MACE-MPA-0 (machine-learned potential) run on B4NPAs2 in P-4m2 (remark: doubtful: it relaxed to a cell whose proportions differ from the given one's by over 8%) finished: elastic stiffness constant C44 = 133.4 GPa, Poisson's ratio (Voigt–Reuss–Hill average) = 0.277, HV (empirical estimate) = 13.73 GPa, longitudinal sound speed in the polycrystalline material = 8.209 km s⁻¹, transverse elastic wave velocity in the polycrystal = 4.559 km s⁻¹, ΘD (elastic) = 673.8 K
PET-OMat-S (machine-learned potential) run on Al5Pd2Pt in No. 139, with the lattice vectors of Al5PtNi2 finished: elastic stiffness constant C44 = 83.54 GPa, Poisson's ratio (Voigt–Reuss–Hill average) = 0.367, longitudinal sound speed in the polycrystalline material = 6.039 km s⁻¹, transverse elastic wave velocity in the polycrystal = 2.764 km s⁻¹, ΘD (elastic) = 388.9 K
PET-OMat-S (machine-learned potential) run on Mn6Ga2C in Fm-3m finished: elastic stiffness constant C44 = 103.3 GPa, Poisson's ratio (Voigt–Reuss–Hill average) = 0.204, longitudinal sound speed in the polycrystalline material = 4.899 km s⁻¹, transverse elastic wave velocity in the polycrystal = 2.987 km s⁻¹, ΘD (elastic) = 436.2 K
PET-OMat-S (machine-learned potential) run on Bi8PtRh2Zn in No. 139 finished: elastic stiffness constant C44 = 12.25 GPa, Poisson's ratio (Voigt–Reuss–Hill average) = 0.370, longitudinal sound speed in the polycrystalline material = 2.841 km s⁻¹, transverse elastic wave velocity in the polycrystal = 1.289 km s⁻¹, ΘD (elastic) = 144.7 K
PET-MAD-S 1.6+D3(BJ) (machine-learned potential) run on HgMgS4Zn2 in No. 82 finished: elastic stiffness constant C44 = 34.58 GPa, Poisson's ratio (Voigt–Reuss–Hill average) = 0.344, longitudinal sound speed in the polycrystalline material = 4.608 km s⁻¹, transverse elastic wave velocity in the polycrystal = 2.247 km s⁻¹, ΘD (elastic) = 270.4 K
r²SCAN run on Cu4Ni3Rh in No. 139 (remark: doubtful) finished: elastic stiffness constant C44 = 107.4 GPa, Poisson's ratio (Voigt–Reuss–Hill average) = 0.361, longitudinal sound speed in the polycrystalline material = 5.297 km s⁻¹, transverse elastic wave velocity in the polycrystal = 2.469 km s⁻¹, ΘD (elastic) = 367.6 K
MACE-MPA-0 (machine-learned potential) run on Ir5V4W in No. 123 finished: elastic stiffness constant C44 = 122.0 GPa, Poisson's ratio (Voigt–Reuss–Hill average) = 0.292, longitudinal sound speed in the polycrystalline material = 5.284 km s⁻¹, transverse elastic wave velocity in the polycrystal = 2.864 km s⁻¹, ΘD (elastic) = 393.8 K
SevenNet-l3i5 (machine-learned potential) run on NpIr2Ge2 in I4/mmm finished: elastic stiffness constant C44 = 16.47 GPa, Poisson's ratio (Voigt–Reuss–Hill average) = 0.392, longitudinal sound speed in the polycrystalline material = 3.493 km s⁻¹, transverse elastic wave velocity in the polycrystal = 1.470 km s⁻¹, ΘD (elastic) = 188.7 K
PBEsol run on LiLuNiSn in F-43m finished: elastic stiffness constant C44 = 82.55 GPa, Poisson's ratio (Voigt–Reuss–Hill average) = 0.217, longitudinal sound speed in the polycrystalline material = 4.613 km s⁻¹, transverse elastic wave velocity in the polycrystal = 2.774 km s⁻¹, ΘD (elastic) = 360.6 K
PBEsol run on Mn3Ni2 in No. 123 (remark: doubtful) finished: elastic stiffness constant C44 = 126.9 GPa, Poisson's ratio (Voigt–Reuss–Hill average) = 0.341, longitudinal sound speed in the polycrystalline material = 5.602 km s⁻¹, transverse elastic wave velocity in the polycrystal = 2.749 km s⁻¹, ΘD (elastic) = 406.2 K
PBEsol run on La3NiRu2Sn3 in No. 189 (remark: doubtful: the cell is unstable against strain in DFT) finished: elastic stiffness constant C44 = 49.36 GPa, Poisson's ratio (Voigt–Reuss–Hill average) = 0.422
SevenNet-l3i5 (machine-learned potential) run on AsCr2Te6 in No. 162 (remark: doubtful: it relaxed to a cell whose proportions differ from the given one's by over 8%) finished: elastic stiffness constant C44 = 4.75 GPa, Poisson's ratio (Voigt–Reuss–Hill average) = 0.332, longitudinal sound speed in the polycrystalline material = 2.164 km s⁻¹, transverse elastic wave velocity in the polycrystal = 1.084 km s⁻¹, ΘD (elastic) = 119.1 K
PET-OMAD-S (machine-learned potential) run on AlBa4 in No. 87 finished: elastic stiffness constant C44 = 11.03 GPa, Poisson's ratio (Voigt–Reuss–Hill average) = 0.201
SevenNet-l3i5 (machine-learned potential) run on Mn4Fe2PbGa in P-4m2 (remark: not the ground state; doubtful: it relaxed to a cell whose proportions differ from the given one's by over 8%) finished: elastic stiffness constant C44 = 73.60 GPa, Poisson's ratio (Voigt–Reuss–Hill average) = 0.296
PET-OMat-S (machine-learned potential) run on AsCo5Ga in No. 123 finished: elastic stiffness constant C44 = 79.93 GPa, Poisson's ratio (Voigt–Reuss–Hill average) = 0.360, longitudinal sound speed in the polycrystalline material = 5.285 km s⁻¹, transverse elastic wave velocity in the polycrystal = 2.472 km s⁻¹, ΘD (elastic) = 359.7 K
PET-OMat-S (machine-learned potential) run on GePd5Re in No. 123 finished: elastic stiffness constant C44 = 72.71 GPa, Poisson's ratio (Voigt–Reuss–Hill average) = 0.352, longitudinal sound speed in the polycrystalline material = 4.582 km s⁻¹, transverse elastic wave velocity in the polycrystal = 2.192 km s⁻¹, ΘD (elastic) = 292.6 K
PET-OMAD-S (machine-learned potential) run on AsGa7P2Sb4 in No. 160 finished: elastic stiffness constant C44 = 27.16 GPa, Poisson's ratio (Voigt–Reuss–Hill average) = 0.273, HV (empirical estimate) = 4.580 GPa, longitudinal sound speed in the polycrystalline material = 4.300 km s⁻¹, transverse elastic wave velocity in the polycrystal = 2.404 km s⁻¹, ΘD (elastic) = 272.0 K
SevenNet-0 (machine-learned potential) run on BaEu4Y4 in I4/mmm finished: elastic stiffness constant C44 = 8.92 GPa, Poisson's ratio (Voigt–Reuss–Hill average) = 0.348, longitudinal sound speed in the polycrystalline material = 2.432 km s⁻¹, transverse elastic wave velocity in the polycrystal = 1.174 km s⁻¹, ΘD (elastic) = 116.0 K
PET-OMat-S (machine-learned potential) run on AuCuInSn2 in No. 156 finished: elastic stiffness constant C44 = 10.51 GPa, Poisson's ratio (Voigt–Reuss–Hill average) = 0.434, longitudinal sound speed in the polycrystalline material = 2.497 km s⁻¹, transverse elastic wave velocity in the polycrystal = 0.852 km s⁻¹, ΘD (elastic) = 100.6 K
MACE-MPA-0 (machine-learned potential) run on Ag4Al3Ca2Mg in No. 115 finished: elastic stiffness constant C44 = 19.51 GPa, Poisson's ratio (Voigt–Reuss–Hill average) = 0.372, longitudinal sound speed in the polycrystalline material = 3.976 km s⁻¹, transverse elastic wave velocity in the polycrystal = 1.797 km s⁻¹, ΘD (elastic) = 216.4 K
SevenNet-0 (machine-learned potential) run on CoCr2O6Sn in No. 146 finished: elastic stiffness constant C44 = 61.65 GPa, Poisson's ratio (Voigt–Reuss–Hill average) = 0.348, longitudinal sound speed in the polycrystalline material = 6.614 km s⁻¹, transverse elastic wave velocity in the polycrystal = 3.196 km s⁻¹, ΘD (elastic) = 481.5 K
PET-OMat-S (machine-learned potential) run on CGe2Si7 in No. 160 finished: elastic stiffness constant C44 = 54.74 GPa, Poisson's ratio (Voigt–Reuss–Hill average) = 0.225, HV (empirical estimate) = 8.718 GPa, longitudinal sound speed in the polycrystalline material = 7.264 km s⁻¹, transverse elastic wave velocity in the polycrystal = 4.329 km s⁻¹, ΘD (elastic) = 534.0 K
PET-OMat-S (machine-learned potential) run on RhAgIr6 in P4/mmm finished: elastic stiffness constant C44 = 150.3 GPa, Poisson's ratio (Voigt–Reuss–Hill average) = 0.295, longitudinal sound speed in the polycrystalline material = 4.940 km s⁻¹, transverse elastic wave velocity in the polycrystal = 2.665 km s⁻¹, ΘD (elastic) = 361.0 K
MACE-MPA-0 (machine-learned potential) run on Bi2Mg4O in No. 139 finished: elastic stiffness constant C44 = 22.02 GPa, Poisson's ratio (Voigt–Reuss–Hill average) = 0.234, longitudinal sound speed in the polycrystalline material = 3.546 km s⁻¹, transverse elastic wave velocity in the polycrystal = 2.091 km s⁻¹, ΘD (elastic) = 252.9 K